First-principles data

WC predicts that a sheet of Hf2ZrPbS4Te4 (remark: doubtful: it includes the strain energy of another functional's geometry) has an alloy formation energy referenced to the corresponding HfZrS<sub>2</sub>Te<sub>2</sub> and HfPbS<sub>2</sub>Te<sub>2</sub> sheets of -4.991 meV atom⁻¹.